Compound  Space group  Case  Method  Theoretical band gap [eV]
Sc2AsSb  #12  -  HSE06  0.00
Mg2Pd3Sn3 (10-11)  #193  10.9 Å film  HSE06  0.00